First-principles data

Calculations on the (010) monoclinic CuAlSSe surface [#9] (d_slab = 11.5 Å) with DFT-LDA yield an ionization energy of 5.7 eV.
With GGA-PBEsol, we obtain for the (100) orthorhombic BaSrMgAs2 surface [#36] (d_slab = 9.0 Å) an ionization energy of 3.5 eV.
With DFT-LDA, we obtain for the (11-20) trigonal BaTaRhO6 surface [#149] (d_slab = 5.3 Å) an ionization energy of 5.8 eV.
Calculations on the (100) tetragonal Rb2HgGeSe4 surface [#82] (d_slab = 3.9 Å) with N12-SX yield an ionization energy of 5.6 eV.
With r²SCAN, we obtain for the (010) monoclinic Ba2HgAsSb surface [#11] (d_slab = 4.7 Å) an ionization energy of 3.8 eV.
Calculations on the (010) orthorhombic BaO6Cl2 surface [#43] (d_slab = 6.7 Å) with r²SCAN yield an ionization energy of 7.5 eV.
Calculations on the (010) monoclinic In3SbS6 surface [#11] (d_slab = 7.7 Å) with DFT-LDA yield an ionization energy of 6.2 eV.
Calculations on the (11-20) rhombohedral LaAuO surface [#166] (d_slab = 10.1 Å) with HSE yield an ionization energy of 3.8 eV.
Calculations on a (100)-cut slab of Ba2MgF6 (thickness ≈ 8 Å, indices referred to the ordered cell, Br substituted for the outermost F) with DFT-LDA yield an ionization energy of 6.5 eV.
With HSE, we obtain for the (001) surface of K2Na2ThO4 [C2/m] (21.3 Å film) an ionization energy of 3.4 eV.
With LDA+U, we obtain for the (001) surface of Ni2PtF8 [C2/m] (12.5 Å film) (remark: not the ground state) an ionization energy of 7.7 eV.
With HSE03, we obtain for the (100) tetragonal K3InBr4 surface [#139] (d_slab = 6.5 Å) an ionization energy of 5.1 eV.
Calculations on the (010) monoclinic Ta2SnO6 surface [#12] (d_slab = 5.8 Å) with HISS yield an ionization energy of 6.9 eV.
With vdW-DF-cx, we obtain for the (10-10) surface of hexagonal BaBr2 [P-62m] (21.9 Å film) an ionization energy of 6.6 eV.
With HISS, we obtain for the (110) tetragonal PdCrO4 surface [#109] (d_slab = 8.9 Å) an ionization energy of 8.7 eV.
Calculations on the (11-20) trigonal BaCu2Se2 surface [#164] (d_slab = 10.4 Å) with r2SCAN+D4 yield an ionization energy of 3.4 eV.
With optPBE-vdW, we obtain for the (100) orthorhombic CdZn4S2Se3 surface [#44] (d_slab = 7.9 Å) an ionization energy of 6.0 eV.
Calculations on the (010) monoclinic Pb3SnS4 surface [#11] (d_slab = 8.3 Å) with SCAN+rVV10 yield an ionization energy of 4.9 eV.
With HISS, we obtain for the (11-20) rhombohedral YSiO surface [#166] (d_slab = 5.6 Å) an ionization energy of 3.6 eV.
With HSE, we obtain for a sheet of InGa3Se4 (remark: doubtful) an ionization energy of 6.3 eV.
With r2SCAN+rVV10, we obtain for the (11-20) rhombohedral K4ZnSb2 surface [#166] (d_slab = 11.9 Å) an ionization energy of 3.1 eV.
Calculations on the (001) monoclinic BeTlBr3 surface [#12] (d_slab = 5.4 Å) with GGA-PBEsol yield an ionization energy of 6.6 eV.
With HSE12, we obtain for the (11-20) surface of Li6NCl3 [P-3m1] (7.2 Å film) an ionization energy of 4.3 eV.
Calculations on the (100) tetragonal CsLiCdTe2 surface [#119] (d_slab = 4.6 Å) with r²SCAN yield an ionization energy of 4.8 eV.